DFT results

Crystal & Space group & Case & Functional & Remark & Result \\
\hline
hydroxylated monoclinic HfO$_{2}$ ($\bar{1}$11) facet with 2.3 terminal OH and 2.3 μ-OH groups per nm² & - & surface Hf atom (bonded to 6 O, and to O of the adsorbate; 1.8 Å below the adsorbate-free surface's top heavy atom) beside the adsorbed product of the step O-MoF5* + H2O → O-MoF4(OH)* + HF (earlier: MoF6 binds at O-H and loses F as HF), adsorbate coverage of 0.76 per nm² & PBEsol ΔSCF on r²SCAN+rVV10 geometries & its lab check passed, but had no case like this; the product may have lower forms; less sure for a transition metal in a compound & core-level Hf 4f7/2 binding-energy shift (relative to the substrate's own line) 0.15 eV \\
diamond(100)(2×1) + 7.9 F/nm², adsorbed on the bare symmetric-dimer surface & - & in-plane supercell area: 1.01 nm2 & r²SCAN+rVV10 & r2SCAN+rVV10's magnetism here may be an artefact; this method missed its lab check on level shifts & highest occupied level of the slab (relative to vacuum) -7.45 eV; lowest unoccupied level of the slab (relative to vacuum) -4.76 eV \\
gas-phase dissociative ionization e⁻ + GeMe3(NMe2) → GeMe3 + NMe2⁺ + 2 e⁻ & - & - & B2GP-PLYP-D3(BJ)//ωB97X-D3(BJ) & not checked against measurements; a ground state's spin is unsure; the ion is taken intact, though it has a lower isomer & thermochemical threshold energy at 0 K 12.09 eV \\
neutral N atom interacting with a neutral Te atom in vacuum & - & spin treatment: unrestricted, state: lowest found & scalar-relativistic r²SCAN & - & net number of unpaired spins (0.15 Å apart) 1; net number of unpaired spins (0.2 Å apart) 1; net number of unpaired spins (0.25 Å apart) 1; net number of unpaired spins (0.3 Å apart) 1; net number of unpaired spins (0.35 Å apart) 1; net number of unpaired spins (0.4 Å apart) 3 \\
pristine Ir(111) & - & F atom (bonded to Mo; F-Mo 1.84 Å; one of 2 alike) of intact adsorbed MoF6, adsorbate coverage of 0.98 per nm² & r²SCAN+rVV10 & partly dissociated, with a bond stretched by over 18% & height above the adsorbate-free surface's top heavy atom 3.0 Å \\
gas-phase reaction BiH2(NHtBu) → BiH2(NH2) + Me2C=CH2 & - & - & transition-state theory on PBE0-D3(BJ) & not checked against measurements & log10 of the high-pressure rate constant in s⁻¹ (200 °C) -12.7; log10 of the high-pressure rate constant in s⁻¹ (300 °C) -8.1; log10 of the high-pressure rate constant in s⁻¹ (400 °C) -4.9 \\
CH$_{2}$CCHC* dissociation to CH$_{2}$CCC* + H* on the NiSi(111) surface exposing both Ni and Si & - & - & harmonic transition-state theory on RPBE//rev-vdW-DF2 & - & log10 of the forward rate constant in s⁻¹ (200 °C) -2.8; log10 of the forward rate constant in s⁻¹ (300 °C) 0.1; log10 of the forward rate constant in s⁻¹ (400 °C) 2.1; log10 of the backward rate constant in s⁻¹ (300 °C, per site at unit coverages) -1.4 \\
wurtzite GaN & P6$_{3}$mc & tin–lithium defect pair (Sn$_{Ga}$–Li$_{Ga}$), charge 0, C1 symmetry, local vibrational mode: the 5th highest of 5, in a phonon gap & r²SCAN & - & share of the mode's kinetic energy (on the defect's Li) 0.71; share of the mode's kinetic energy (on an N 2.19 Å from the defect's Li) 0.04; angle of the motion from the c axis (for the defect's Li) 78 degrees \\
insertion reaction BBr$_{3}$ + SiH$_{2}$ → BBr$_{2}$SiH$_{2}$Br in the gas phase & - & - & ωB97X-D3(BJ) & - & B-Br distance (reacting bond in the first reactant) 1.89 Å; B-Br Mayer bond order (reacting bond in the first reactant) 1.38; Hirshfeld charge on the B in the first reactant 0.09 e \\
free-standing α-Al$_{2}$O$_{3}$(11$\bar{2}$0) thin film (corundum, R$\bar{3}$c, 6 cation layers) & - & indexed with a = 4.8 Å, b = 4.8 Å, c = 13.0 Å, O adatoms in a peroxo configuration, 1 per 36 Å² cell on each face & r²SCAN+rVV10 & not checked against measurements & spacing between cation layers 1 and 2 (counted from the surface, mean of both faces) 2.401 Å; spacing between cation layers 2 and 3 (counted from the surface, mean of both faces) 2.380 Å; spacing between cation layers 3 and 4 (counted from the surface, mean of both faces) 2.374 Å \\
low-density a-InGaZnO$_{4}$ (ρ = 5.53 g/cm³) & - & O atom (neighbours Ga at 1.84 Å (which has 4 O), Ga at 1.87 Å (4 O), Zn at 2.00 Å (4 O); 2.7 Å from the defect) at an O vacancy holding one H (charge -1; as H on metal; the missing O was bonded to 1 In, 1 Ga and 1 Zn; nearest metals Zn at 1.8 Å, In at 2.4 Å, Ga at 2.8 Å, In at 2.9 Å and Zn at 3.0 Å) & HSE06 on r²SCAN geometries & such values missed their lab check; a learned potential made the glass; metals trap two of the electrons, and in HSE06 such forms are almost never as stable as charge +1; includes a lasting rearrangement of the glass & quadrupole coupling C_Q of ¹⁷O 6.20 MHz; field-gradient asymmetry η 0.27 \\
bare MgO(100) & - & Si atom (in H9NSi3; bonded to 3 H and N) of reacted trisilylamine (rearranged), coverage 0.71 per nm² & r²SCAN ΔSCF on r²SCAN+rVV10 geometries & not checked against measurements; other products may be lower & core-level Si 2p3/2 binding-energy shift (relative to Si bonded to 3 H and N in gaseous SiH3(NSi2H6)) -2.07 eV; initial-state part of the Si 2p3/2 shift (relative to Si bonded to 3 H and N in gaseous SiH3(NSi2H6)) -1.05 eV; final-state (screening) part of the Si 2p3/2 shift (relative to Si bonded to 3 H and N in gaseous SiH3(NSi2H6)) -1.02 eV \\